DFT results

| Compound | Space group | Case | Method | Remark | Result |
|---|---|---|---|---|---|
| MnSe | P63/mmc | (11-20) surface, 3.8 Å film | r2SCAN | not the ground state | N(E) within ~0.4 eV of E_F 0.371 states/eV per atom; near-E_F spin polarization 12.77 %; highest spin moment of any atom 4.235 μ_B |
| In3Te | R-3m | neutral H interstitial, 28-atom cell | r2SCAN+rVV10+SOC | - | N(E) within ~0.4 eV of E_F 0.375 states/eV per atom |
| Mo2CoNi | P4/mmm | neutral Co on the Mo site, 32-atom cell | GAM | - | N(E) within ~0.4 eV of E_F 0.954 states/eV per atom; near-E_F spin polarization -1.18 %; net μ_spin per cell 8.855 μ_B; highest spin moment of any atom 1.705 μ_B |
| Nb3W5 | Im-3m | neutral C interstitial, 32-atom cell | OFR2 | - | N(E) within ~0.4 eV of E_F 0.498 states/eV per atom |
| Ti10CuSb5 | C2 | neutral interstitial O atom, 32-atom cell | HSE06 | - | N(E) within ~0.4 eV of E_F 0.539 states/eV per atom |
| NpIr2Si2 | P4/nmm | - | PBEsol+SOC | not the ground state | N(E) within ~0.4 eV of E_F 1.379 states/eV per atom; highest spin moment of any atom 2.865 μ_B; largest absolute orbital contribution to an atom's magnetic moment 3.198 μ_B |
| V3C | Pmmn | neutral vanadium-site vacancy (15-fold site), 32-atom cell | PBEsol | - | N(E) within ~0.4 eV of E_F 0.716 states/eV per atom |
| IrO2 | Pa-3 | - | LAK | - | N(E) within ~0.4 eV of E_F 0.641 states/eV per atom |
| W3Mo3Ni2 | P4mm | - | HSE06 | - | N(E) within ~0.4 eV of E_F 0.656 states/eV per atom |
| Ti2SbS | R3m | - | LDA | - | N(E) within ~0.4 eV of E_F 0.694 states/eV per atom |
| Cu2InBi2Se2O4 | I4/mmm | Sn substituting for In, 1 in 4 | r2SCAN+rVV10 | - | N(E) within ~0.4 eV of E_F 0.209 states/eV per atom |
| Nb5Te4 | I4/m | P substituting for Te, 1 in 12 | r2SCAN | - | N(E) within ~0.4 eV of E_F 0.567 states/eV per atom |
| Zr2Ti6Si7Ge | Cm | neutral Si-site vacancy (site 3 of 5), 32-atom cell | HSE06 | - | N(E) within ~0.4 eV of E_F 0.391 states/eV per atom |
| beta-diniobium carbide | - | - | HSE06 | - | N(E) within ~0.4 eV of E_F 0.346 states/eV per atom |
| Ba2PdAu6Si | R-3m | - | r2SCAN-L | - | N(E) within ~0.4 eV of E_F 0.380 states/eV per atom |
| TiMo7 | R-3m | - | WC | - | N(E) within ~0.4 eV of E_F 0.552 states/eV per atom |